Computed values

According to DFT-r2SCAN, Tm2In (P6_3/mmc, #194) has an absorption cross section per unit volume of a small sphere in water from 400 to 700 nm of 20 μm²/μm³ and an absorption cross section per unit volume of a small sphere in water from 700 to 1350 nm of 4.5 μm²/μm³.
According to DFT-r2SCAN, Mo2Ru3Ga (P4/mmm, #123) has an absorption cross section per unit volume of a small sphere in water from 400 to 700 nm of 8.4 μm²/μm³ and an absorption cross section per unit volume of a small sphere in water from 700 to 1350 nm of 3.7 μm²/μm³.